First-principles data

* Mo((CH3)3CN)(N(CH3)2)2 adsorbed on Mo(110): rev-vdW-DF2 net Bader charge on the adsorbate -0.77 e, work function change on adsorption (one adsorbate per 1.75 nm²) -1.02 eV, highest harmonic wavenumber of the adsorbate 3022 cm-1
* HI adsorbed on Ru(0001), with a quarter layer of O in hcp hollows (2×2), coverage 0.99 per nm², intact: r²SCAN+rVV10 (remark: at best metastable, as a reacted form is lower in r2SCAN+rVV10) net Bader charge on the adsorbate 0.18 e, work function change on adsorption -0.62 eV